First-principles data

[HSE06-D3(BJ)//r2SCAN+rVV10 with a ωB97M-V cluster correction] α-cristobalite SiO2(101) with a single-silanol density of 4.9 nm⁻², reaction O-H* + ZrCp(NMe2)3 → O-Zr(NMe2)3* + CpH (first ligand exchange), computational cell spanning 1.63 nm^2 (remark: not checked against measurements; other bonds change too): energy of reaction ΔEr (reactants and products both separated) = -2.21 eV, ΔE (separated reactants → adsorbed products, before desorption) = -1.52 eV
[DFT (r2SCAN)] Hf diffusion along the Σ7 (21-30)[0001] symmetric tilt grain boundary in hcp Ru (remark: this method missed its lab check): migration energy of the Hf–vacancy pair on Ru sites along [4-510] = 3.77 eV, migration energy of the Hf interstitial or interstitialcy along [4-510] = 4.63 eV
[HISS] Mg on Ga's site near the interface of amorphous HfO2 on amorphous InGaZnO4, 3.1 Å into the amorphous InGaZnO4 from interface 1 (remark: one site in one model; a metastable level in HSE06; involves a charge at which the stack's own anions bond to each other; the same calculation in HSE06 missed its lab check): +1/0 trap level above the valence band edge of amorphous InGaZnO4 = 2.37 eV
[HSE06 on r2SCAN geometries] amorphous In-Ga oxide (In:Ga = 3:1), Ga atom (bonded to 5 O at 1.84 to 2.25 Å), defect-free, quenched sample 8 (remark: such values missed their lab check; a learned potential made the glass): ⁷¹Ga NMR quadrupolar coupling parameter C_Q = -22.1 MHz
[DFT (PBEsol)] Si2N2O in Cmc21, P migration by the interstitial mechanism, path: the lowest for long-range travel along one line, charge +1 (remark: not checked against measurements): migration energy = 0.83 eV, pressure derivative of the migration barrier, dE_m/dP = 0.7 Å3, slope of migration energy vs. tensile biaxial strain in the (001) plane = -5 meV/%, strain sensitivity of the diffusion (migration) barrier, ∂Em/∂ε, uniaxial stress along [100], tension positive = 24 meV/%
[transition-state theory on r2SCAN+rVV10] pristine Pt(111) surface, reaction O2 → O* + O* (dissociative adsorption), 1.07 nm² simulation cell (remark: this method missed its lab check on barriers; its electronic state is in doubt): log10 k_ads→TS (k in s⁻¹) at 400 °C = 9.9
[DD-PBE0 on HSE06 geometries] β-Ga2O3 in C2/m, (Li_Ga + Sn_Ga) complex, charge 0, spin 1/2, on the Ga site with 6 O at a mean 2.00 Å and the Ga site with 6 O at a mean 2.00 Å, about C1 symmetry, nucleus: Ga with 4 O at 1.81 to 1.90 Å, 1.9 Å from the atom with the most spin: ⁶⁹Ga nuclear quadrupole coupling eQV_zz/h = 24.2 MHz, spin-up minus spin-down electron count in the atom's Voronoi cell = -0.005 electrons
[LAK on r2SCAN geometries] amorphous ternary oxide containing gallium and zinc in a mole ratio of 2 to 1, Ga atom (bonded to 4 O; 3.90 Å from the defect) at an O vacancy (charge 0; the missing O was bonded to 2 Ga and 1 Zn; nearest metals Ga at 1.4 Å, Zn at 1.7 Å, Ga at 1.8 Å, Zn at 3.3 Å and Ga at 3.5 Å) (remark: such values missed their lab check; a learned potential made the glass): ⁷¹Ga NMR quadrupolar coupling parameter C_Q = -17.2 MHz
[r2SCAN+rVV10//rev-vdW-DF2] the reaction Al(CH2CHCH2)Cl* → Al(CH2CHCH2)* + Cl* on Al-terminated NiAl(100) (remark: the same calculation in rev-vdW-DF2 missed its lab check): reaction barrier measured from the adsorbed reactant = 0.35 eV
[DFT (r2SCAN)] HfZrO4 in Pc, W on Hf's site next to interstitial H, net spin 2 μB at charge -1 and 1 μB at charge -2, in a metastable form at charge -2 (remark: such barriers missed their lab check, and real ones can be far lower): classical e⁻ capture barrier (CCD curve crossing, q_initial = -1) = 0.07 eV
[r2SCAN+rVV10//rev-vdW-DF2] reaction Si3H8* → SiH3SiHSiH3* + H* on Ni/Si-terminated NiSi(111) precovered with 1.9 (EtCp) per nm², periodic surface cell of 1.54 square nanometres (remark: not checked against measurements): energy of reaction with all species adsorbed separately = -1.33 eV
[HSE06-D3//r2SCAN+rVV10] SiH3(NMe2) adsorbed on Si(111), with one F on each top Si atom, coverage 0.87 × 10¹⁴ cm⁻², molecular state (remark: not checked against measurements; an idealized termination): adsorption energy (negative if bound) = -0.43 eV
[r2SCAN on r2SCAN+rVV10 geometries] pristine (0001) facet of α-phase Al2O3, F atom (bonded to S, and to Al of the surface) of intact adsorbed SF4, coverage 0.73 × 10¹⁴ cm⁻² (remark: partly dissociated, with a bond stretched by over 18%; at best metastable, as a reacted form is lower): atoms-in-molecules (AIM) charge on F in the ground state = -0.67 e
[PBEsol ΔSCF on r2SCAN geometries] GaN, (Mg_Ga + Sn_Ga) complex, charge 0, atom: Sn with 4 N at 2.01 to 2.07 Å, part of the defect (remark: such values missed their lab check, which had only other elements): Sn 3d binding energy minus that of tin substituting for gallium in charge state +1 = -0.46 eV
[LAK ΔSCF on r2SCAN geometries] a-InGaZnO (In:Ga:Zn = 2:1:1), Zn atom (neighbours O at 1.87, 1.87 and 1.99 Å; nearest metal Zn at 2.86 Å; 2.24 Å from the defect) at an O vacancy (charge +2; the missing O was bonded to 1 In, 2 Ga and 1 Zn; nearest metals In at 1.9 Å, Ga at 2.2 Å, Zn at 2.2 Å, Ga at 2.3 Å and Zn at 2.9 Å) (remark: not checked against measurements; a learned potential made the glass; without the cell's charged background, about 0.2 eV higher per unit of positive charge): Zn 2p core-level binding energy shift relative to the Zn average in the defect-free film = 1.01 eV
[RPBE//rev-vdW-DF2] reaction NH3* + O* → NH2* + OH* on the Si/Ti-terminated Ti5Si3(0001) surface (remark: the program warned about an electronic state; an adsorbed atom has sunk below the surface): activation barrier with respect to the separately adsorbed reactants = 1.59 eV
[DFT (r2SCAN)] O vacancy near the interface between monoclinic ZrO2(001) and amorphous SiO2, ZrO2 on top, depth 1.8 Å into m-ZrO2 measured from interface 2, 3 Zr neighbours (remark: one site in one model; the same calculation in HSE06 missed its lab check): (+1/0) charge transition level above the VBM of monoclinic ZrO2 = 3.46 eV
[DFT (r2SCAN)] W_Ga accompanied by added H near the interface of an a-SiO2 layer on a-InGaZnO4 (model #2), d_int = 1.8 Å (in a-InGaZnO4, from interface #1) (remark: one site in one model; shallow levels aren't counted; the passivant doesn't stay bonded at the defect; includes a wider rearrangement of the stack): equilibrium charge state over the entire bandgap of amorphous InGaZnO4 = 4 e
[DFT (r2SCAN)] a-InGaZnO (In:Ga:Zn = 1:4:1), Zn atom (bonded to 4 O; 3.92 Å from the defect) at interstitial H (charge -1; as a hydroxyl; nearest metals Ga at 2.3 Å, Ga at 2.5 Å, Ga at 2.5 Å, Ga at 2.9 Å and In at 3.3 Å) (remark: such values missed their lab check; a learned potential made the glass; metals trap two of the electrons, and in HSE06 such forms are almost never as stable as charge +1; includes a lasting rearrangement of the glass): ⁶⁷Zn quadrupolar coupling constant C_Q = -14.8 MHz, EFG asymmetry parameter η = 0.56
[r2SCAN+rVV10] non-crystalline Zr2Al2O7, one triplet O2 molecule, lowest-energy interstitial site of one cell, centre 0.97 Å from the nearest pristine host atom, shortest contact with the host O···Al 2.00 Å, static configuration (remark: a learned potential made the glass; bonds of the glass change; the search can miss sites where the gas takes an electron or reacts): total Bader charge of the molecule = -0.26 e, molecular spin population as a fraction of that of the isolated molecule = 0.88, bond length r of the molecule = 1.236 angstrom, maximum host-atom displacement = 1.92 angstrom, host strain energy = 0.64 eV, host distortion energy retained after the gas is removed = 0.13 eV
[ωB97M-V/C-PCM//B3LYP-D4] oxidation of the Si-Si bond in the silicon cluster model Si(OH)3-SiH2F by H2O2 in aqueous solution, 3 additional explicit water molecules, 1 M etchant, stepwise oxidation (remark: this method missed its lab check): overall free-energy barrier ΔG‡ (25 °C, largest climb from the reactants or any earlier minimum) = 66.4 kJ/mol, decadic logarithm of the Eyring–Polanyi rate per bond in s⁻¹ at 25 °C with etchant at 1 mol dm⁻³ = 1.2
[PBE0-D3(BJ)//ωB97X-D3(BJ)] gas-phase dissociative ionization e⁻ + NbF5(PMe3) → NbF4(PMe3) + F⁺ + 2 e⁻ (remark: not checked against measurements): thermochemical threshold at 0 K = 22.68 eV
[HSE06 on r2SCAN geometries] amorphous In-Ga-Zn oxide (In:Ga:Zn = 5:1:3), In atom (bonded to 6 O at 2.10 to 2.33 Å), defect-free, quenched sample 6 (remark: such values missed their lab check, which had only other elements; a learned potential made the glass): QCC C_Q for In-115 = 169 MHz
[DFT (r2SCAN)] N-on-O substitution near the SiO2/polar GaN interfaces, 2.6 Å into amorphous SiO2 from interface 2 (N face, (000-1), of GaN), site bonded to 2 Si (remark: one site in one model; the same calculation in HSE06 missed its lab check): effective correlation energy U (negative for negative-U behavior), charge state 0 = 1.09 eV
[DD-PBE0 on HSE06 geometries] monoclinic HfO2 in P21/c, Os_Hf defect, charge -1, spin 1/2, about C1 symmetry, nucleus: Hf with 7 O at 2.03 to 2.26 Å, 3.33 Å from the atom with the most spin (remark: hardly checked against measurements for such a metal; the isotropic part lacks core polarization): isotropic component of the ¹⁷⁷Hf hyperfine tensor = 13.4 MHz, ¹⁷⁷Hf dipolar HFC A_dip (A∥ = A_iso + 2A_dip) = 0.58 MHz
[ωB97M-V/C-PCM//B3LYP-D4] aqueous-phase silicon–nitrogen bond scission by H2PO4⁻ in silicon oxynitride modeled as the Si(OSiH3)(NH2)2-NHSiH3 cluster, associative attack at 1 molar etchant, with 3 more water molecules included explicitly (remark: this method missed its lab check): ΔG(separated reactants → product complex) at 25 °C = -20.0 kJ/mol
[PBE0-D3(BJ)//ωB97X-D3(BJ)] gas-phase dissociative ionization e⁻ + NbF5(SMe2) → NbF5 + Me2S⁺ + 2 e⁻ (remark: not checked against measurements): thermochemical threshold at 0 K = 9.31 eV
[ωB97X-D3(BJ)] product complex (PC) for the ligand exchange Al(CH3)2Cl(g) + BCl3(g) → Al(CH3)Cl2(g) + BCl2CH3(g), 2S+1 = 1: relative entropy at 298 K and 1 bar (vs. separated reactants) = -180.1 J/(mol K), length of the extra aluminum-chlorine bond connecting the two reaction partners = 2.26 angstrom, Al–Cl Mayer BO (additional inter-reactant bond) = 0.69, net Hirshfeld charge on the first reactant moiety = 0.00 e
[r2SCAN-D4//ωB97X-D3(BJ)] the gas-phase oxidative addition Co(CO)3 + CH3OH → CoH(CH3O)(CO)3 (remark: the same calculation in ωB97M-V missed its lab check on transition metals' reaction enthalpies; the path may end in a higher isomer of the product): ΔHr(T = 298 K) = 11.7 kJ/mol
[optB88-vdW//rev-vdW-DF2] reaction Si2Cl6* → 2 SiCl3* on Si-terminated tetragonal MoSi2(112) precovered with 19.4 Mo per nm², periodic surface cell of 1.24 square nanometres (remark: the same calculation in rev-vdW-DF2 missed its lab check on clean surfaces' barriers; the clean surface's value is doubtful; only an estimate, as no saddle converged; a reactant or product has no intact minimum; it binds differently on the clean surface): transition-state energy relative to that on the clean surface, both referenced to the gas phase = -1.19 eV
[DFT (r2SCAN)] ZrC in Fm-3m, cleavage on the (210) plane, with a stepped cut in a cell of 4.71 × 10.54 Å (remark: not checked against measurements): ideal work of separation to form two relaxed surfaces in the most favorable configuration found with r2SCAN = 4.75 J/m^2
[rev-vdW-DF2//r2SCAN+rVV10] clean (10-10) face of ZnO in the wurtzite structure, etch step SF4(g) → F (on 2 Zn) + SF3 (on 1 O) (SF4 breaking its S-F bond), lateral cell size: 1.34 nm² (remark: not checked against measurements; the adsorbed state is a chemically bound adduct; the path starts from an adduct): initial-state adsorption energy Ead (negative for binding) = -1.32 eV